{"formula": "transition state for the gas-phase ligand-exchange reaction ZrHF3 + SiH4 → ZrH2F2 + SiH3F", "case": "on the singlet surface", "xc": "ωB97X-D3(BJ)", "distance between the Zr and F atoms of the bond being broken [Å]": 2.19, "Zr–F Mayer BO (bond being broken)": 0.34, "distance between the Si and H atoms of the bond being broken [Å]": 1.68, "Si–H Mayer BO (bond being broken)": 0.53, "length of the forming Zr–H bond [Å]": 1.99, "Mayer bond order of the incipient Zr···H bond": 0.41}
{"formula": "Ti diffusion along the coincidence interface of Cu(111) with bcc Ta(110)", "case": "14:10 coincidence cell, rotation angle 10.2°, Ta strained by 3.1% and -2.7%", "xc": "RPBE", "remark": "the same calculation in r2SCAN missed its lab check; an idealized interface", "E_m of the Ti–vacancy complex on Cu sites, ∥ [-101] [eV]": 0.91, "E_m of the Ti–vacancy complex on Cu sites, ∥ [1-21] [eV]": 0.91}
{"formula": "uncovered (111) face of CoSi2 with a terminal silicon–cobalt–silicon trilayer", "case": "W atom (bonded to O and 4 Cl, and to Si and Co of the surface) of intact adsorbed WOCl4, θ = 0.91 nm⁻²", "xc": "r2SCAN ΔSCF on r2SCAN+rVV10 geometries", "remark": "its lab check passed, but had no case like this; partly dissociated, with a bond stretched by over 18%; its calibration, in a metal, may not carry over; at best metastable, as a reacted form is lower; less sure for a transition metal in a compound", "binding energy of the W 4f7/2 photoemission line (zero at the Fermi level, calibrated using one measured line) [eV]": 32.41}
{"formula": "AlGaSb2", "sg": "P-4m2", "case": "carbon interstitial (C_i), chemically ordered alloy", "xc": "DD-RSH-CAM", "remark": "a charge may not be stable; a lower state may be missing; this method missed its lab check", "lowest thermodynamically stable charge state [e]": -2}
{"formula": "amorphous Ga-Zn oxide (Ga:Zn = 5:1)", "case": "Zn atom (bonded to 4 O at 1.97 to 2.04 Å), defect-free, quenched sample 6", "xc": "r2SCAN", "remark": "such values missed their lab check; a learned potential made the glass", "electric quadrupole interaction constant C_Q(⁶⁷Zn) [MHz]": 15.9, "EFG asymmetry parameter η": 0.50}
{"formula": "first intermediate in the aqueous cleavage of the Si-C bond of SiF3-C≡CH (a cluster model of a low-k film, as made or after a plasma) by water", "case": "3 further explicit waters, in pure water, associative path; at this point: adduct", "xc": "B3LYP-D4/C-PCM", "length of the Si–C bond to the leaving group [Å]": 1.836, "length of the new Si-O bond [Å]": 1.722, "bond angle between the newly attached and departing groups [degrees]": 122}
{"formula": "amorphous In-Zn mixed oxide with a molar In-to-Zn ratio of 1:2", "case": "O atom (bonded to 1 In and 3 Zn; 3.96 Å from the defect) at interstitial H (charge +1; as a hydroxyl; nearest metals Zn at 2.4 Å, Zn at 2.4 Å, Zn at 2.5 Å, Zn at 2.6 Å and In at 2.6 Å)", "xc": "LAK on r2SCAN geometries", "remark": "such values missed their lab check; a learned potential made the glass", "C_Q(¹⁷O) [MHz]": -1.73}
{"formula": "NbN", "sg": "P-6m2", "case": "niobium-site indium (In_Nb)", "xc": "r2SCAN", "remark": "not checked against measurements", "In impurity formation energy, referenced to bulk In and bulk Nb [eV]": 5.17}
{"formula": "sapphire (Al2O3)", "case": "aluminum-site silver (Ag_Al), N↑ − N↓ equivalent to 1 μB at q = +1 and 2 μB at q = 0", "xc": "HSE06", "(+1/0) charge transition level above the VBM [eV]": 1.39, "(+1/0) charge transition level below the CBM [eV]": 6.72}
{"formula": "C", "sg": "Fd-3m", "case": "vanadium at a substitutional site, charge -1, spin 1, about Td symmetry, nucleus: C with 4 C at 1.52 to 1.55 Å, 3.92 Å from the atom with the most spin, mean of 12 alike", "xc": "r2SCAN on HSE06 geometries", "remark": "in a test radical the isotropic part was over 25% off the all-electron value", "¹³C isotropic hyperfine parameter a_iso [MHz]": 0.06, "¹³C anisotropic hyperfine parameter b (A∥ = a + 2b) [MHz]": 0.34}
{"formula": "amorphous Ga2O3", "case": "Ga atom (bonded to 5 O; 3.19 Å from the defect) at an O vacancy holding one H (charge +1; as H on metal; the missing O was bonded to 3 Ga; nearest metals Ga at 1.9 Å, Ga at 2.1 Å, Ga at 2.1 Å, Ga at 3.0 Å and Ga at 3.2 Å)", "xc": "r2SCAN", "remark": "such values missed their lab check; a learned potential made the glass", "⁷¹Ga C_Q [MHz]": 17.0, "EFG asymmetry parameter η": 0.18}
{"formula": "amorphous Ga-Zn mixed oxide with a molar Ga-to-Zn ratio of 1:1", "case": "Ga atom (bonded to 5 O at 1.89 to 2.10 Å), defect-free quenched configuration #4", "xc": "r2SCAN", "remark": "such values missed their lab check; a learned potential made the glass", "⁷¹Ga C_Q [MHz]": -20.2, "EFG asymmetry parameter η": 0.83}